First-principles data

At the r2SCAN meta-GGA level, monoclinic tantalum vanadium oxide TaVO5 [P2_1/m] (-1% uniaxial strain along [100]) (remark: doubtful: the cell's symmetry or starting geometry may have kept it from a lower structure) shows a hole effective mass mh* harmonically averaged over directions of 2.445 mₑ and an applied uniaxial stress (σ > 0 for tension) of -1.426 GPa.

At the mBJ level, rhombohedral zinc indium gallium oxide Zn3InGaO6 [R3m] (remark: doubtful: the differences between the cells may be largely numerical noise or rounding) shows a hole effective mass mh* harmonically averaged over directions of 1.540 mₑ.

According to DFT (PBEsol), orthorhombic lead zirconium titanium oxide Pb3ZrTi2O9 [Pmm2] (-2% biaxial strain in the (100) plane) has a hole effective mass mh* harmonically averaged over directions of 0.459 mₑ, an energy relative to the unstrained structure of 7.161 meV/atom and an average in-plane stress (tensile positive) of -4.264 GPa.

According to DFT (PBE), rhombohedral InGaZnO4 (IGZO) [R3m] (-2% biaxial strain in the (0001) plane) (remark: doubtful) has a hole effective mass mh* harmonically averaged over directions of 1.004 mₑ.

According to DFT (PBEsol), Cs3LiGe4 [Pnma] has a hole effective mass mh* harmonically averaged over directions of 0.785 mₑ.

According to DFT (PBE), SnWO5 [Pm] (+1.8% shear strain between [100] and [010]) (remark: doubtful: the cells may differ in a second way, such as a distortion that only some of them made, so their differences needn't come from the stated change) has a hole effective mass mh* harmonically averaged over directions of 2.250 mₑ and an energy relative to the unstrained structure of -0.944 meV/atom.

At the DFT (PBEsol) level, hexagonal NaScF4 (sodium scandium tetrafluoride) [P-6] (-1% biaxial strain in the (11-20) plane) (remark: doubtful) shows a hole effective mass mh* harmonically averaged over directions of 5.772 mₑ.

At the DFT (PBEsol) level, 4H-silicon carbide [P6_3mc] (+2.4% uniaxial strain along [1-100]) shows a hole effective mass mh* harmonically averaged over directions of 0.709 mₑ, an energy relative to the unstrained structure of 8.011 meV/atom and an applied uniaxial stress (σ > 0 for tension) of 10.84 GPa. Experiment gives unstrained SiC (4H, P63mc) a hole mass of 1 m_e (density-of-states).

At the revPBE level, orthorhombic ZnGeN2 [Pna21] (-3% biaxial strain in the (001) plane) shows a hole effective mass mh* harmonically averaged over directions of 0.502 mₑ.

At the DFT (PBEsol) level, 2H-CuInO2 [P63/mmc] (remark: doubtful) shows a hole effective mass mh* harmonically averaged over directions of 2.586 mₑ.

At the DFT (PBE) level, AlSb [F-43m] (+3% biaxial strain in the (111) plane) shows a hole effective mass mh* harmonically averaged over directions of 0.146 mₑ, an energy relative to the unstrained structure of 17.66 meV/atom and an average in-plane stress (tensile positive) of 2.981 GPa. When unstrained AlSb (F-43m) is measured, the hole mass is 0.4 m_e (mean value).

According to DFT (PBEsol), tetragonal Al2PAs [P-4m2] (on the lattice of Ga2PAs) has a hole effective mass mh* harmonically averaged over directions of 0.294 mₑ.